Computed values

Within RPBE//rev-vdW-DF2, the surface reaction cyclo[C(CH₃)CCCHCH(O)](ads) → cyclo[C(CH₂)CCCHCH(O)](ads) + H(ads) on Ir(100) (remark: not checked against measurements) is found to have a Δ_rE for separately adsorbed species of 0.06 eV.

CH₃C(CH)OH* → CH₃C(CH)O* + H* on Al/Cu-terminated η2-CuAl(001) (axes b < c < a) was studied in rev-vdW-DF2 (remark: not checked against measurements), where its Δ_rE for separately adsorbed species equals -0.97 eV.